First-principles data

formula  symmetry  functional  formation energy [eV per atom]
ZrTaC2  I41/amd  r²SCAN  -0.86